Calculated properties

r²SCAN+rVV10 predicts that Si at the Pb position (Si_Pb) in rocksalt PbSe (space group No. 225) has a Bader charge of the Si atom (defect charge +2) of 2.18 e and a Bader charge of the Si atom (defect charge 0) of 0.85 e.